DFT results

LAK on r2SCAN geometries predicts that an O atom (bonded to 4 In; 2.85 Å from the defect) at interstitial H (charge -1; as H on metal; nearest metals Ga at 1.6 Å, Zn at 1.7 Å, In at 3.3 Å, Ga at 3.4 Å and In at 3.4 Å) in low-density amorphous structure of InGaZnO4 at 5.24 grams per cubic centimetre (remark: such values missed their lab check; a learned potential made the glass; usually not the lowest form at this charge) has a ¹⁷O QCC (C_Q) of 1.87 MHz.